Calculations on trigonal Mg2PtTe2I4 (P-3m1, trigonal) with r²SCAN yield an energy separation between the highest and second-highest valence bands at the VBM k-point of 0.66 eV, a minimum CB to CB+1 separation ΔE_min around the CBM of 0.38 eV, a closest approach in energy of the top valence band to the next lower band around the VBM of 0.27 eV and a r2SCAN hole effective mass averaged in the layer plane of 0.77 m_0.